diamond-cubic Ge, interstitial carbon, at the measured lattice, charge +1, spin 1/2, about C2v symmetry, nucleus: Ge with 4 Ge at 2.43 to 2.45 Å, 7.04 Å from the atom with the most spin, mean of 4 alike | r2SCAN on HSE06 geometries (remark: the isotropic part lacks core polarization) | ⁷³Ge Fermi contact hyperfine interaction -1.54 MHz | ⁷³Ge axial hyperfine parameter b (defined by A∥ = a + 2b) -0.16 MHz
rutile GeO2 in P42/mnm, cobalt on the germanium site, charge -2, spin 3/2, about D2h symmetry, nucleus: Ge with 6 O at 1.81 to 1.96 Å, 3.4 Å from the atom with the most spin, mean of 4 alike | DD-PBE0 on HSE06 geometries (remark: the isotropic part lacks core polarization) | ⁷³Ge Fermi contact hyperfine interaction -0.92 MHz | ⁷³Ge axial hyperfine parameter b (defined by A∥ = a + 2b) -0.07 MHz